DFT results

## amorphous Ga0.8Hf0.2O1.37N0.15 on Si
dielectric-dependent PBE0 results
remark: a learned potential made the glass; this method failed its lab check
computed insulator gap: 4.507 eV

## CuAu(101)/Ta2O5(100)
r2SCAN+rVV10 results
remark: this method failed a lab check: a work of adhesion's change between two substrates
work of separation: 0.83 J/m²
work of adhesion (at most twice the metal's surface energy): 0.83 J/m²
contact angle: 114 degrees

## cubic ScSb(100)/cubic NaCl(100) interface
r2SCAN+rVV10 results
shortest distance across: 2.80 Å
interface dipole: 0.93 eV

## GaSb(110) contacted by ZrSi2
r2SCAN with HSE06 band edges results
remark: this method failed a lab check: a barrier's change between two contacts on one III–V crystal; this method failed a lab check: a barrier's change between two nitrides or other such compounds on Si or Ge
electron barrier: 0.34 eV
hole barrier: 0.20 eV